{"compound": "m-HfO2", "system": "substitutional Ti impurity at the Hf site, charge -1, spin 1/2, about C1 symmetry, nucleus: O with 3 Hf at 2.11 to 2.21 Å and 1 Ti at 2.19 Å, 2.19 Å from the atom with the most spin", "method": "r²SCAN on HSE06 geometries", "eQV_zz/h at the ¹⁷O nucleus [MHz]": 0.68, "site spin magnetisation (Voronoi-cell integration) [electrons]": 0.016}
{"compound": "Mg1 O1", "space_group": "Fm-3m, cubic", "system": "substitutional C impurity at the O site, charge +3, spin 1/2, about Cs symmetry, nucleus: O with 6 Mg at 1.90 to 2.20 Å, 3.09 Å from the atom with the most spin, mean of 2 alike", "method": "r²SCAN on HSE06 geometries", "remark": "this charge is never the stable one", "eQV_zz/h at the ¹⁷O nucleus [MHz]": 0.69, "site spin magnetisation (Voronoi-cell integration) [electrons]": 0.008}
{"compound": "quartz (SiO2)", "space_group": "P3221, trigonal", "system": "N-P pair (N_O–P_Si), charge +1, spin 1/2, about C1 symmetry, nucleus: O with 1 P at 1.53 Å and 1 Si at 1.67 Å, 2.52 Å from the atom with the most spin", "method": "r²SCAN on HSE06 geometries", "eQV_zz/h at the ¹⁷O nucleus [MHz]": -6.98, "site spin magnetisation (Voronoi-cell integration) [electrons]": 0.046}
{"compound": "Ga1 In1 O4 Zn1", "space_group": "P2/m, monoclinic", "system": "Zn-Zn pair (Zn_Ga–Zn_Ga), Ga and Zn ordered in rows, charge +1, spin 3/2, about Cs symmetry, nucleus: O with 1 Ga at 1.92 Å and 2 Zn at 2.04 to 2.07 Å, 3.48 Å from the atom with the most spin, mean of 2 alike", "method": "r²SCAN on HSE06 geometries", "eQV_zz/h at the ¹⁷O nucleus [MHz]": -4.66, "site spin magnetisation (Voronoi-cell integration) [electrons]": 0.460}
{"compound": "wurtzite ZnO", "space_group": "P63mc, hexagonal", "system": "Cu-N pair (Cu_Zn–N_O), charge 0, spin 1, about C1 symmetry, nucleus: O with 4 Zn at 1.98 to 1.99 Å, 3.75 Å from the atom with the most spin", "method": "r²SCAN on HSE06 geometries", "eQV_zz/h at the ¹⁷O nucleus [MHz]": -0.32, "site spin magnetisation (Voronoi-cell integration) [electrons]": 0.025}
{"compound": "alpha-Al2O3", "system": "Ge-H pair (Ge_Al–H_i), charge +1, spin 1/2, about C1 symmetry, nucleus: O with 3 Al at 1.85 to 1.99 Å and 1 Ge at 1.93 Å, 1.93 Å from the atom with the most spin", "method": "r²SCAN on HSE06 geometries", "remark": "this charge is never the stable one; the sign means little, as η is near 1", "eQV_zz/h at the ¹⁷O nucleus [MHz]": -2.70}
{"compound": "ordered Hf0.5Zr0.5O2", "space_group": "Pc, monoclinic", "system": "oxygen divacancy (Vac_O–Vac_O), polar orthorhombic phase, Hf and Zr in alternate (001) planes, charge -1, spin 1/2, on the O site with 2 Hf and 2 Zr at a mean 2.19 Å and the O site with 2 Hf and 2 Zr at a mean 2.19 Å, about C1 symmetry, nucleus: O with 2 Zr at 2.02 to 2.19 Å and 1 Hf at 2.09 Å, 3.6 Å from the atom with the most spin", "method": "r²SCAN on HSE06 geometries", "remark": "this charge is never the stable one", "eQV_zz/h at the ¹⁷O nucleus [MHz]": 1.52, "site spin magnetisation (Voronoi-cell integration) [electrons]": 0.027}
{"compound": "bixbyite In2O3", "space_group": "Ia-3, cubic", "system": "interstitial N, charge +1, spin 1, about C1 symmetry, nucleus: O with 4 In at 2.16 to 2.26 Å, 2.78 Å from the atom with the most spin", "method": "r²SCAN on HSE06 geometries", "eQV_zz/h at the ¹⁷O nucleus [MHz]": 2.04, "site spin magnetisation (Voronoi-cell integration) [electrons]": 0.045}
{"compound": "rutile TiO2", "system": "substitutional Cu impurity at the Ti site, charge -1, spin 1, about D2h symmetry, nucleus: O with 3 Ti at 1.95 to 1.99 Å, 4.51 Å from the atom with the most spin, mean of 2 alike", "method": "r²SCAN on HSE06 geometries", "eQV_zz/h at the ¹⁷O nucleus [MHz]": 1.46, "site spin magnetisation (Voronoi-cell integration) [electrons]": 0.007}
{"compound": "β-Ga2O3", "space_group": "C2/m", "system": "Si on Ga's site next to interstitial O, charge 0, spin 1/2, on the Ga site with 4 O at a mean 1.84 Å, about C1 symmetry, nucleus: O with 1 Si at 1.70 Å, part of the defect and with the most spin", "method": "r²SCAN on HSE06 geometries", "remark": "this charge is never the stable one", "eQV_zz/h at the ¹⁷O nucleus [MHz]": -8.36, "site spin magnetisation (Voronoi-cell integration) [electrons]": 0.627}
{"compound": "4H-SiC", "system": "vacancy-O pair (Vac_Si–O_i), 4H polytype, charge +1, spin 1/2, on the hexagonal site of Si, about Cs symmetry, nucleus: O with 3 C at 1.65 to 1.66 Å, part of the defect, 2.6 Å from the atom with the most spin", "method": "r²SCAN on HSE06 geometries", "remark": "a lower, rearranged state exists", "eQV_zz/h at the ¹⁷O nucleus [MHz]": 14.6, "site spin magnetisation (Voronoi-cell integration) [electrons]": 0.043}
{"compound": "cubic Y2O3", "space_group": "Ia-3", "system": "vacancy of O next to a vacancy of O, charge -1, spin 1/2, about C2 symmetry, nucleus: O with 4 Y at 2.24 to 2.29 Å, 4.29 Å from the atom with the most spin, mean of 2 alike", "method": "r²SCAN on HSE06 geometries", "eQV_zz/h at the ¹⁷O nucleus [MHz]": -0.87, "site spin magnetisation (Voronoi-cell integration) [electrons]": 0.035}
{"compound": "monoclinic ZrO2", "space_group": "P21/c, monoclinic", "system": "substitutional Ti impurity at the Zr site, charge +2, spin 1, about C1 symmetry, nucleus: O with 3 Zr at 2.04 to 2.16 Å, 2.78 Å from the atom with the most spin", "method": "r²SCAN on HSE06 geometries", "remark": "a lower, rearranged state exists", "eQV_zz/h at the ¹⁷O nucleus [MHz]": 0.88, "site spin magnetisation (Voronoi-cell integration) [electrons]": 0.040}
{"compound": "tetragonal rutile SnO2", "system": "O vacancy defect, charge +1, spin 1/2, about C2v symmetry, nucleus: O with 3 Sn at 2.05 to 2.12 Å, 2.05 Å from the atom with the most spin", "method": "r²SCAN on HSE06 geometries", "eQV_zz/h at the ¹⁷O nucleus [MHz]": 7.59, "site spin magnetisation (Voronoi-cell integration) [electrons]": 0.078}
{"compound": "sinoite (Si2N2O)", "system": "H-H pair (H_i–H_i), charge +1, spin 1/2, about C1 symmetry, nucleus: O with 2 Si at 1.62 to 1.63 Å, 2.22 Å from the atom with the most spin", "method": "r²SCAN on HSE06 geometries", "remark": "this charge is never the stable one", "eQV_zz/h at the ¹⁷O nucleus [MHz]": -5.02, "site spin magnetisation (Voronoi-cell integration) [electrons]": 0.044}